Relaxed structures from a DFT study of CH2C(CH2)NC adsorbed on Ni-terminated δ-Ni2Si(100) (axes b < a < c) precovered with 7.6 Si per nm²

They can include metastable forms and reference structures, such as a clean host or a free molecule. Learned potentials proposed many of the starting structures, and made any amorphous part.

A slab (C4H4NNi48Si32), relaxed in rev-vdW-DF2 with the first 32 atoms held:
89
Lattice="10.2355 0 0 -0.551 10.2207 0 0 0 25" pbc="T T F"
Ni 0.311 1.679 6
Ni 7.85 4.234 6
Ni 5.154 6.789 6
Ni 2.457 9.344 6
Ni 4.737 0.949 6.646
Ni 2.041 3.504 6.646
Ni 9.58 6.059 6.646
Ni 6.883 8.614 6.646
Si 9.008 0.055 6.872
Si 6.311 2.61 6.872
Si 3.615 5.165 6.872
Si 0.918 7.72 6.872
Si 2.542 1.332 7.232
Si -0.155 3.887 7.232
Si 7.384 6.443 7.232
Si 4.687 8.998 7.232
Ni 8.507 2.226 7.459
Ni 5.81 4.782 7.459
Ni 3.114 7.337 7.459
Ni 0.417 9.892 7.459
Ni 6.777 0.401 8.104
Ni 4.081 2.956 8.104
Ni 1.384 5.511 8.104
Ni 8.923 8.067 8.104
Ni 0.762 2.154 8.508
Ni 8.3 4.709 8.508
Ni 5.604 7.264 8.508
Ni 2.907 9.819 8.508
Ni 9.268 0.329 9.154
Ni 6.571 2.884 9.154
Ni 3.874 5.439 9.154
Ni 1.178 7.994 9.154
Si 2.314 3.791 9.3
Si 9.86 6.348 9.316
Si 7.157 8.902 9.311
Si 5.017 1.248 9.375
Si 8.753 2.481 9.729
Si 6.052 5.051 9.72
Si 3.361 7.602 9.723
Si 0.674 10.154 9.711
Ni 2.808 1.599 9.905
Ni 0.103 4.15 9.888
Ni 7.644 6.713 9.89
Ni 4.934 9.272 9.907
Ni 7.239 0.905 10.663
Ni 4.566 3.487 10.7
Ni 1.897 6.04 10.719
Ni 9.436 8.592 10.676
Ni 0.197 1.535 11.07
Ni 7.72 4.11 11.068
Ni 5.025 6.663 11.131
Ni 2.307 9.198 11.135
Ni 1.96 3.435 11.504
Ni 9.525 5.928 11.507
Ni 6.805 8.517 11.514
Ni 4.615 0.853 11.62
Si 2.362 1.251 12.117
Si 10.002 3.757 12.145
Si 7.318 6.309 12.118
Si 4.564 8.879 12.124
Si 6.162 2.493 12.174
Si 0.794 7.566 12.239
Si 8.354 10.128 12.182
Si 3.489 5.044 12.254
Ni 8.46 2.157 12.588
Ni 5.767 4.737 12.703
Ni 3.076 7.29 12.764
Ni 0.354 9.866 12.751
Ni 6.643 0.183 13.011
Ni 8.781 7.843 12.987
Ni 3.817 2.81 13.079
Ni 1.226 5.284 13.098
Si 7.803 4.133 13.574
Si 5.132 6.742 13.66
Si 2.363 9.259 13.674
Si -0.038 1.417 13.942
Si 1.723 3.213 13.969
Si 9.462 5.905 14.014
Si 6.886 8.481 14.036
Si 4.446 0.932 14.084
C 6.158 0.695 14.766
N 7.022 0.94 15.664
C 9.437 1.055 15.833
C 8.19 0.309 15.855
C 7.553 9.068 15.853
H 8.506 8.562 16.044
H 9.309 2.089 16.184
H 0.03 0.55 16.349
H 6.77 8.702 16.532

A slab (C4H4NNi48Si32), relaxed in rev-vdW-DF2 with the first 32 atoms held:
89
Lattice="10.2355 0 0 -0.551 10.2207 0 0 0 25" pbc="T T F"
Ni 0.311 1.679 6
Ni 7.85 4.234 6
Ni 5.154 6.789 6
Ni 2.457 9.344 6
Ni 4.737 0.949 6.646
Ni 2.041 3.504 6.646
Ni 9.58 6.059 6.646
Ni 6.883 8.614 6.646
Si 9.008 0.055 6.872
Si 6.311 2.61 6.872
Si 3.615 5.165 6.872
Si 0.918 7.72 6.872
Si 2.542 1.332 7.232
Si -0.155 3.887 7.232
Si 7.384 6.443 7.232
Si 4.687 8.998 7.232
Ni 8.507 2.226 7.459
Ni 5.81 4.782 7.459
Ni 3.114 7.337 7.459
Ni 0.417 9.892 7.459
Ni 6.777 0.401 8.104
Ni 4.081 2.956 8.104
Ni 1.384 5.511 8.104
Ni 8.923 8.067 8.104
Ni 0.762 2.154 8.508
Ni 8.3 4.709 8.508
Ni 5.604 7.264 8.508
Ni 2.907 9.819 8.508
Ni 9.268 0.329 9.154
Ni 6.571 2.884 9.154
Ni 3.874 5.439 9.154
Ni 1.178 7.994 9.154
Si 5.018 1.237 9.338
Si 9.854 6.349 9.334
Si 7.155 8.904 9.3
Si 2.31 3.802 9.368
Si 8.765 2.483 9.708
Si 6.074 5.05 9.737
Si 3.354 7.605 9.71
Si 0.657 10.15 9.733
Ni 2.794 1.605 9.894
Ni 0.102 4.151 9.933
Ni 7.642 6.726 9.897
Ni 4.943 9.272 9.898
Ni 4.566 3.45 10.578
Ni 7.278 0.942 10.726
Ni 1.852 6.056 10.697
Ni 9.425 8.578 10.717
Ni 5.049 6.724 11.033
Ni 0.172 1.55 11.13
Ni 7.777 4.097 11.064
Ni 2.32 9.183 11.114
Ni 9.486 5.99 11.544
Ni 6.814 8.584 11.514
Ni 4.663 0.829 11.558
Ni 1.93 3.402 11.613
Si 2.437 1.165 12.08
Si 3.509 5.075 12.088
Si 4.617 8.854 12.131
Si 6.219 2.479 12.213
Si 9.964 3.817 12.183
Si 7.29 6.402 12.154
Si 0.781 7.557 12.322
Si 8.316 10.159 12.258
Ni 5.773 4.778 12.503
Ni 3.107 7.278 12.703
Ni 0.348 9.823 12.708
Ni 8.471 2.191 12.757
Ni 3.985 2.854 12.834
Ni 6.565 0.196 13.143
Ni 1.238 5.318 13.083
Ni 8.705 7.923 13.104
Si 7.732 4.21 13.571
Si 2.373 9.263 13.621
Si 0.252 1.577 13.67
Si 4.956 6.485 13.896
Si 9.423 5.961 14.037
Si 6.61 8.335 13.967
Si 4.573 0.794 14.102
Si 2.065 3.13 14.163
C 3.799 2.385 14.77
N 4.494 3.362 15.437
H 1.976 5.541 15.368
C 2.363 4.522 15.519
C 3.849 4.497 15.661
C 4.614 5.745 15.734
H 5.63 5.576 16.12
H 4.106 6.555 16.278
H 1.847 4.099 16.401

A slab (C4H4NNi48Si32), relaxed in rev-vdW-DF2 with the first 32 atoms held:
89
Lattice="10.2355 0 0 -0.551 10.2207 0 0 0 25" pbc="T T F"
Ni 0.311 1.679 6
Ni 7.85 4.234 6
Ni 5.154 6.789 6
Ni 2.457 9.344 6
Ni 4.737 0.949 6.646
Ni 2.041 3.504 6.646
Ni 9.58 6.059 6.646
Ni 6.883 8.614 6.646
Si 9.008 0.055 6.872
Si 6.311 2.61 6.872
Si 3.615 5.165 6.872
Si 0.918 7.72 6.872
Si 2.542 1.332 7.232
Si -0.155 3.887 7.232
Si 7.384 6.443 7.232
Si 4.687 8.998 7.232
Ni 8.507 2.226 7.459
Ni 5.81 4.782 7.459
Ni 3.114 7.337 7.459
Ni 0.417 9.892 7.459
Ni 6.777 0.401 8.104
Ni 4.081 2.956 8.104
Ni 1.384 5.511 8.104
Ni 8.923 8.067 8.104
Ni 0.762 2.154 8.508
Ni 8.3 4.709 8.508
Ni 5.604 7.264 8.508
Ni 2.907 9.819 8.508
Ni 9.268 0.329 9.154
Ni 6.571 2.884 9.154
Ni 3.874 5.439 9.154
Ni 1.178 7.994 9.154
Si 2.314 3.792 9.301
Si 9.856 6.348 9.308
Si 7.156 8.907 9.321
Si 5.024 1.245 9.379
Si 8.751 2.478 9.721
Si 6.056 5.046 9.727
Si 3.363 7.599 9.72
Si 0.666 10.157 9.722
Ni 2.812 1.598 9.896
Ni 0.097 4.149 9.89
Ni 7.64 6.716 9.887
Ni 4.939 9.273 9.915
Ni 7.259 0.91 10.703
Ni 4.574 3.47 10.678
Ni 1.884 6.03 10.696
Ni 9.411 8.6 10.677
Ni 0.167 1.535 11.097
Ni 7.726 4.09 11.075
Ni 5.045 6.681 11.107
Ni 2.336 9.215 11.098
Ni 1.948 3.431 11.5
Ni 9.504 5.946 11.499
Ni 6.815 8.535 11.518
Ni 4.648 0.844 11.624
Si 2.39 1.26 12.105
Si 7.312 6.32 12.118
Si 4.588 8.882 12.143
Si 6.174 2.482 12.21
Si 9.989 3.777 12.151
Si 3.479 5.035 12.224
Si 0.791 7.573 12.198
Si 8.339 10.124 12.284
Ni 8.444 2.166 12.674
Ni 5.76 4.735 12.653
Ni 3.074 7.281 12.707
Ni 0.383 9.836 12.692
Ni 3.868 2.812 13.039
Ni 8.761 7.862 12.999
Ni 6.654 0.151 13.096
Ni 1.203 5.331 13.068
Si 0.203 1.575 13.644
Si 7.778 4.164 13.585
Si 5.107 6.71 13.621
Si 2.38 9.245 13.627
Si 1.871 3.362 14.011
Si 9.441 5.93 14.016
Si 4.411 0.918 14.059
Si 6.843 8.399 14.097
C 6.061 0.573 14.869
N 6.654 0.638 15.968
C 7.219 8.727 15.98
H 8.15 8.206 16.239
C 7.313 10.196 16.226
C 8.972 0.646 16.6
H 6.381 8.295 16.551
H 9.903 0.114 16.788
H 8.944 1.724 16.762

A slab (C4H4NNi48Si32), relaxed in rev-vdW-DF2 with the first 32 atoms held:
89
Lattice="10.2355 0 0 -0.551 10.2207 0 0 0 25" pbc="T T F"
Ni 0.311 1.679 6
Ni 7.85 4.234 6
Ni 5.154 6.789 6
Ni 2.457 9.344 6
Ni 4.737 0.949 6.646
Ni 2.041 3.504 6.646
Ni 9.58 6.059 6.646
Ni 6.883 8.614 6.646
Si 9.008 0.055 6.872
Si 6.311 2.61 6.872
Si 3.615 5.165 6.872
Si 0.918 7.72 6.872
Si 2.542 1.332 7.232
Si -0.155 3.887 7.232
Si 7.384 6.443 7.232
Si 4.687 8.998 7.232
Ni 8.507 2.226 7.459
Ni 5.81 4.782 7.459
Ni 3.114 7.337 7.459
Ni 0.417 9.892 7.459
Ni 6.777 0.401 8.104
Ni 4.081 2.956 8.104
Ni 1.384 5.511 8.104
Ni 8.923 8.067 8.104
Ni 0.762 2.154 8.508
Ni 8.3 4.709 8.508
Ni 5.604 7.264 8.508
Ni 2.907 9.819 8.508
Ni 9.268 0.329 9.154
Ni 6.571 2.884 9.154
Ni 3.874 5.439 9.154
Ni 1.178 7.994 9.154
Si 5.008 1.237 9.325
Si 2.31 3.795 9.331
Si 9.855 6.343 9.311
Si 7.154 8.9 9.281
Si 8.752 2.492 9.721
Si 6.055 5.032 9.746
Si 3.36 7.596 9.717
Si 0.666 10.159 9.724
Ni 2.791 1.6 9.907
Ni 0.091 4.154 9.916
Ni 7.64 6.702 9.888
Ni 4.941 9.266 9.888
Ni 9.421 8.584 10.634
Ni 7.283 0.913 10.7
Ni 4.529 3.462 10.663
Ni 1.881 6.031 10.686
Ni 0.177 1.559 11.084
Ni 7.78 4.137 11.137
Ni 5.054 6.698 11.082
Ni 2.343 9.212 11.076
Ni 4.651 0.829 11.541
Ni 1.934 3.425 11.541
Ni 9.537 6.006 11.513
Ni 6.824 8.55 11.463
Si 6.159 2.438 12.126
Si 7.315 6.356 12.13
Si 4.614 8.89 12.136
Si 2.458 1.255 12.158
Si 9.989 3.825 12.184
Si 3.462 5.027 12.238
Si 0.821 7.615 12.21
Si 8.342 10.144 12.237
Ni 5.736 4.721 12.548
Ni 8.459 2.177 12.678
Ni 3.093 7.286 12.688
Ni 0.384 9.858 12.669
Ni 8.762 7.923 12.934
Ni 6.633 0.144 13.098
Ni 3.914 2.771 13.073
Ni 1.206 5.381 13.083
Si 0.265 1.64 13.591
Si 5.139 6.694 13.588
Si 2.427 9.3 13.574
Si 7.486 3.89 13.683
Si 4.649 0.818 14.042
Si 1.92 3.414 14.027
Si 6.849 8.427 14.098
Si 9.707 6.258 14.208
C 8.203 5.212 14.802
N 7.531 5.82 15.762
C 9.555 7.113 16.033
C 8.111 7.012 16.143
H -0.257 8.116 16.147
C 7.242 8.158 16.134
H 6.227 7.956 16.495
H 7.665 9.093 16.514
H -0.139 6.361 16.628

A slab (C4H4NNi48Si32), relaxed in rev-vdW-DF2 with the first 32 atoms held:
89
Lattice="10.2355 0 0 -0.551 10.2207 0 0 0 25" pbc="T T F"
Ni 0.311 1.679 6
Ni 7.85 4.234 6
Ni 5.154 6.789 6
Ni 2.457 9.344 6
Ni 4.737 0.949 6.646
Ni 2.041 3.504 6.646
Ni 9.58 6.059 6.646
Ni 6.883 8.614 6.646
Si 9.008 0.055 6.872
Si 6.311 2.61 6.872
Si 3.615 5.165 6.872
Si 0.918 7.72 6.872
Si 2.542 1.332 7.232
Si -0.155 3.887 7.232
Si 7.384 6.443 7.232
Si 4.687 8.998 7.232
Ni 8.507 2.226 7.459
Ni 5.81 4.782 7.459
Ni 3.114 7.337 7.459
Ni 0.417 9.892 7.459
Ni 6.777 0.401 8.104
Ni 4.081 2.956 8.104
Ni 1.384 5.511 8.104
Ni 8.923 8.067 8.104
Ni 0.762 2.154 8.508
Ni 8.3 4.709 8.508
Ni 5.604 7.264 8.508
Ni 2.907 9.819 8.508
Ni 9.268 0.329 9.154
Ni 6.571 2.884 9.154
Ni 3.874 5.439 9.154
Ni 1.178 7.994 9.154
Si 5.002 1.235 9.293
Si 2.315 3.786 9.295
Si 7.161 8.895 9.329
Si 9.85 6.354 9.361
Si 8.752 2.501 9.732
Si 6.071 5.061 9.668
Si 3.369 7.595 9.741
Si 0.659 10.144 9.74
Ni 2.798 1.598 9.897
Ni 0.114 4.157 9.9
Ni 7.636 6.707 9.932
Ni 4.939 9.278 9.89
Ni 7.313 0.856 10.655
Ni 4.599 3.522 10.69
Ni 1.823 6.064 10.676
Ni 9.405 8.568 10.695
Ni 0.219 1.597 11.054
Ni 7.671 4.151 11.088
Ni 5.067 6.592 11.111
Ni 2.389 9.269 11.085
Ni 4.674 0.935 11.512
Ni 2.039 3.421 11.518
Ni 6.781 8.52 11.537
Ni 9.474 5.941 11.579
Si 6.264 2.497 12.004
Si -0.16 3.796 12.143
Si 3.499 5.095 12.093
Si 4.605 8.933 12.125
Si 2.476 1.268 12.167
Si 7.276 6.356 12.208
Si 0.776 7.58 12.258
Si 8.314 10.146 12.255
Ni 8.481 2.215 12.63
Ni 3.082 7.312 12.639
Ni 0.372 9.86 12.603
Ni 6.561 0.29 13.028
Ni 5.731 4.702 12.976
Ni 4.006 2.833 13.13
Ni 1.275 5.345 13.07
Ni 8.739 7.911 13.081
Si 7.954 4.253 13.545
Si 0.248 1.599 13.572
Si 5.105 6.84 13.609
Si 2.355 9.264 13.586
Si 1.897 3.36 13.996
Si 6.761 8.604 14.045
Si 4.581 0.751 14.085
Si 9.555 6.013 14.091
C 5.187 3.557 14.449
N 5.619 3.314 15.576
C 4.563 1.114 15.976
H 3.526 1.443 16.173
C 5.544 2.175 16.389
H 4.745 0.187 16.539
C 6.381 2.066 17.435
H 7.079 2.868 17.671
H 6.379 1.173 18.056
